substitutional Cl at a non-bridging O site bonded to one Si, near the interface of amorphous SiO2 on single-layer MoS2, 1.5 Å deep in a-SiO2, measured from interface 1
functional: HSE06+D3(BJ)
remark: one site in one model; not checked against measurements
passivation reaction energy (negative if exothermic) exchanging atoms with Cl2 molecules and O2 molecules (Fermi level at mid-gap of monolayer MoS2): -0.31 eV